| compound | case | functional | remark | result |
|---|---|---|---|---|
| SiO2 on (11-20) 4H-SiC | Si atom (bonded to 2 O at 1.63 to 1.77 Å and 2 C at 1.86 to 1.88 Å; 3.2 Å from the defect's centre; 0.7 Å into the 4H-SiC from the interface) at a Si vacancy (charge +1; spin moment 1 μB; 0.7 Å into the 4H-SiC from the interface) in a stack | HSE06 ΔSCF | atoms' shifts narrowly missed their lab check; one small model of the interface; the mean of any spin-split line; includes a wider rearrangement of the stack; atoms move off their sites; the frozen core made Si's shifts 12% too large in test molecules | Si 2p BE shift vs. the same atom without the defect 1.67 eV |
| 1.5% biaxially tensile-strained SiO2/Si(001) stack | Si atom (bonded to 1 H at 1.68 Å and 4 Si at 2.35 to 2.51 Å; bonded to the added H; 7.8 Å into the Si from the other interface) at interstitial H (charge -1; 8.8 Å into the Si from the interface) in a stack | r²SCAN ΔSCF on HSE06 geometries | atoms' shifts narrowly missed their lab check; one small model of the interface; the frozen core made Si's shifts 12% too large in test molecules | Si 2p BE shift vs. the same atom without the defect -0.46 eV |
| coherent epitaxial Si0.5Ge0.5 film on Si(001) | Si atom (bonded to 4 Si at 2.35 to 2.62 Å; 2.1 Å from the defect's centre; 0.7 Å into the Si from the interface) at a Si vacancy (charge -2; 2.0 Å into the Si from the interface) in a stack | HSE06 ΔSCF | atoms' shifts narrowly missed their lab check; one small model of the interface; the frozen core made Si's shifts 12% too large in test molecules | Si 2p BE shift vs. the same atom without the defect -0.85 eV |
| sinoite (Si2N2O) | Sc atom occupying a Si lattice site, charge -1, atom: Si with 1 O at 1.59 Å and 3 N at 1.73 Å, 3.2 Å from the defect | HSE06 ΔSCF on r²SCAN geometries | such values missed their lab check; the frozen core may make Si's shifts 10 to 20% too large | ΔEB(Si 2p) relative to the perfect crystal -1.13 eV |